First-principles data

α-cristobalite SiO2(101) surface with a single-silanol density of 4.9 nm⁻², reaction O-Hf(NEtMe)3* → O-Hf(NEtMe)(NMeCHMe)* + HNEtMe (hydrogen transfer between ligands; following O-H* + Hf(NEtMe)4 → O-Hf(NEtMe)3* + HNEtMe; the grafted Hf is bonded to one O and one OH of the surface), periodic surface cell, 1.63 nm²
functional: ωB97M-V//r²SCAN+rVV10
remark: not checked against measurements
barrier height: 1.61 eV